Calculated properties

1. cleavage of the GeCl(NH$_{3}$)–Cl bond in gas-phase GeCl$_{2}$(NH$_{3}$): CCSD(T)//ωB97X-D3(BJ) (remark: not checked against measurements) ΔE$_{diss}$(0 K) 4.13 eV